DFT results

Rh₅Ti₃ [No. 55]; DFT-PBE; net magnetization: 0.00 Bohr magnetons per atom
CaF₆Fe [No. 5]; r²SCAN+U (remark: the magnetic order is undecided); net magnetization: 0.50 Bohr magnetons per atom
Bi₅La₃Mn [No. 193]; DFT-PBE; net magnetization: 0.41 Bohr magnetons per atom
Br₅Cs₃Fe [No. 140]; r²SCAN+rVV10 (remark: the magnetic order is undecided); net magnetization: 0.44 Bohr magnetons per atom
Cu₂F₆Ni [No. 14]; r²SCAN+U; net magnetization: 0.00 Bohr magnetons per atom
benitoite-type CaKO₉P₃; r²SCAN0; net magnetization: 0.00 Bohr magnetons per atom
PtSe₂Tl₂ [No. 55]; DFT (r2SCAN); net magnetization: 0.00 Bohr magnetons per atom
As₄Ca₃Pd₄ [No. 47]; DFT (r2SCAN); net magnetization: 0.00 Bohr magnetons per atom
NaNiO₂ [No. 63]; r²SCAN+U; net magnetization: 0.00 Bohr magnetons per atom
Ba2TeClF2 [Cmmm]; DFT (r2SCAN); net magnetization: 0.00 Bohr magnetons per atom
CdKSb [No. 129]; DFT (r2SCAN); net magnetization: 0.00 Bohr magnetons per atom
MgB4 [Pnma]; r²SCAN+rVV10; net magnetization: 0.00 Bohr magnetons per atom
Si [P42/ncm]; LAK; net magnetization: 0.00 Bohr magnetons per atom
Br₅CdCs₃ [No. 140]; r²SCAN+rVV10; net magnetization: 0.00 Bohr magnetons per atom
Pd₃Ti₂ [No. 63]; DFT-PBE; net magnetization: 0.00 Bohr magnetons per atom
Au₃Bi₂Cs₂K [No. 166]; r²SCAN+rVV10; net magnetization: 0.00 Bohr magnetons per atom